First-principles data

Calculations on rhombohedral Sc6MnO12 [R-3, No. 148] with r2SCAN+U yield a stiffness coefficient c11 of 309 GPa, a stiffness coefficient c12 of 138 GPa, a stiffness coefficient c13 of 128 GPa, a stiffness coefficient c33 of 293 GPa, a stiffness coefficient c44 of 103 GPa and a stiffness coefficient c14 of -3.5 GPa.
Calculations on NiMnVS4 [Imma] with DFT-r2SCAN yield a stiffness coefficient c44 of 51.6 GPa, a stiffness coefficient c55 of 46.3 GPa and a stiffness coefficient c66 of 33.4 GPa.
Calculations on tetragonal TiLi2K2Se4 [I-42m, No. 121] with r2SCAN+rVV10 shifted to the HSE06 gap yield a RI (long-wavelength limit) of 1.96, an electronic dielectric constant of 3.82, an index of refraction at 589 nm of 2.07, a long-wavelength birefringence of 0.036, a birefringence (λ = 589 nm) of 0.051 and an Abbe number V_d of 10.
Calculations on triclinic Co6O5F7 [P1, No. 1] with r2SCAN+U yield an effective density of states at the valence band edge at room temperature of 3.4e+20 cm^-3, an energy offset ΔE to the next same-spin valence band of 0.13 eV and an energy offset to the valence-band maximum of the other spin channel of 0.02 eV.